Computed values

## melt-quenched amorphous Ge8Si11Sb25Te56 (at.%)
a learned potential results
mass density (ρ): 5.316 g cm⁻³
atomic density: 28.892 atoms/nm³
average coordination: 2.902

## melt-quenched amorphous HfO2–SiO2–Ta2O5 (87.2 mol% HfO2, 10.3 mol% SiO2, 2.6 mol% Ta2O5)
r2SCAN+rVV10 results
remark: a learned potential made the glass
mass density (ρ): 8.91 g cm⁻³

## melt-quenched amorphous SiO2–SrO–Al2O3 (50 mol% SiO2, 41.3 mol% SrO, 8.7 mol% Al2O3)
r2SCAN+rVV10 results
remark: a learned potential made the glass
mass density (ρ): 3.377 g cm⁻³
elastic modulus: 66.171 GPa
average number of nearest neighbors per cation: 5.170
bond length (mean): 2.156 Å
formation energy E_f: -3.200 eV/atom

## amorphous Fe76Si12Zr12
r2SCAN results
remark: a learned potential made the glass
mass density (ρ): 7.144 g cm⁻³
mean coordination number ⟨r⟩: 12.475
bond length (mean): 2.657 Å
formation energy E_f: -0.058 eV/atom

## melt-quenched amorphous Si0.64Al0.31Y0.05O1.39N0.29
a learned potential results
mass density (ρ): 2.715 g cm⁻³
atomic density: 76.728 atoms/nm³
coordination number averaged over all cations: 4.187

## melt-quenched amorphous Ge15Sb12Te26Se47 (at.%)
r2SCAN+rVV10 results
remark: a learned potential made the glass
mass density (ρ): 4.92 g cm⁻³

## melt-quenched amorphous HfO2–SiO2–La2O3 (59 mol% HfO2, 31.7 mol% SiO2, 9.3 mol% La2O3)
r2SCAN+rVV10 results
remark: a learned potential made the glass
mass density (ρ): 6.821 g cm⁻³
elastic modulus: 99.665 GPa
average number of nearest neighbors per cation: 5.707
bond length (mean): 2.097 Å
formation energy E_f: -3.519 eV/atom

## melt-quenched amorphous La2O3–HfO2–Ta2O5 (45.5 mol% La2O3, 50.7 mol% HfO2, 3.7 mol% Ta2O5)
r2SCAN+rVV10 results
remark: a learned potential made the glass
mass density (ρ): 7.52 g cm⁻³

## amorphous Ge10Se57S33
r2SCAN+rVV10 results
remark: a learned potential made the glass
mass density (ρ): 3.55 g cm⁻³

## melt-quenched amorphous SiO2–Ta2O5 (71.8 mol% SiO2, 28.2 mol% Ta2O5)
a learned potential results
mass density (ρ): 4.252 g cm⁻³
atomic density: 63.019 atoms/nm³
coordination number averaged over all cations: 4.528

## melt-quenched amorphous SiO2–Al2O3–La2O3 (64.9 mol% SiO2, 19.6 mol% Al2O3, 15.5 mol% La2O3)
r2SCAN+rVV10 results
remark: a learned potential made the glass
mass density (ρ): 3.560 g cm⁻³
elastic modulus: 72.372 GPa
average number of nearest neighbors per cation: 4.796
bond length (mean): 1.986 Å
formation energy E_f: -3.235 eV/atom

## melt-quenched amorphous SiO2–K2O–ZnO (58.8 mol% SiO2, 17.6 mol% K2O, 23.5 mol% ZnO)
r2SCAN+rVV10 results
remark: a learned potential made the glass; the cells have voids
mass density (ρ): 2.71 g cm⁻³